Computed values

At the r2SCAN level, chalcopyrite silver gallium disulfide in #122 shows an incompressibility of 70 GPa. As measured, it has a bulk modulus of 67 GPa (chalcopyrite).

At the PBEsol level, Mg2Sc6N in Fm-3m shows an incompressibility of 65 GPa.